DFT-r2SCAN predicts that intermetallic Ti2CuAl5 (P4/mmm) has a volume of 15 Å³ per atom.
DFT-r2SCAN gives SiC: 4H-SiC with 3 H added and 1 Si removed, in charge state +1, structure 67870a an energy from the start of -2.61 eV.
DFT-PBE gives intermetallic CoBe2 (I4/mmm) a net magnetic moment of 0.0 μB per atom.
r2SCAN gives Ge:Ga,Sn grown at 900 °C with [Ga] = 10^19.85 cm⁻³ and [Sn] = 10^20.7 cm⁻³ a log10 of the holes per cm³ of 19.85 and a supersaturation of -0.213 eV.